At the hybrid DFT (HSE06) level, lead atom replacing tungsten in a free-standing 2H-WSe2 monolayer (remark: such sites, shapes and spins missed their lab check) shows a Pb Bader charge, charge state -1 of 0.98 e, a μ_spin, net, at charge -2 of 0.0 Bohr magnetons, a d(Pb–Se) to the nearest neighbour at q = -2 of 2.73 angstrom and a Pb Bader charge, charge state -2 of 1.00 e.